First-principles data

We ran HSE on 1T-HfS2 and found that its computed least direct gap is 2.81 eV.
We ran HSE on Hg2GeS4 in I-42m and found that its computed least direct gap is 2.06 eV, its computed band gap with spin-orbit coupling is 2.03 eV, its density is 5.56 g/cm³ and its energy above competing phases is -1 meV/atom.
We ran r²SCAN on BaHgS2 (barium mercury sulfide) in Pmc2_1, orthorhombic and found that its computed least direct gap is 1.52 eV.
When Ruddlesden-Popper Ba2PbO4 is calculated with HSE, the computed least direct gap is 3.28 eV, the density is 7.37 g/cm³ and the energy above competing phases is -25 meV/atom. Experiment gives Ba2PbO4 (I4/mmm) a density of 7.34 g/cm³ (tetragonal).